First-principles data

hexagonal magnesium boronitride, +0.5% biaxial strain in the (11-20) plane by PBEsol (remark: without LO-TO splitting) → ω_max(Γ) 1806 cm-1
tetragonal LaPtN in P4_2/mmc by PBEsol (remark: without LO-TO splitting) → ω_max(Γ) 752 cm-1